amorphous InGaZnO4 of low density (4.75 g/cm³), H atom (of a hydroxyl; nearest O at 0.975 and 2.16 Å; its O has Ga at 1.93 Å (which has 4 O), Zn at 2.18 Å (4 O)) at interstitial H (charge +1; as a hydroxyl; nearest metals Ga at 2.4 Å, Zn at 2.5 Å, Zn at 2.7 Å, Zn at 2.7 Å and Zn at 3.2 Å) by r2SCAN (remark: such values missed their lab check, which had only other elements; a learned potential made the glass) => quadrupole coupling C_Q of ²H 0.270 MHz, field-gradient asymmetry η 0.05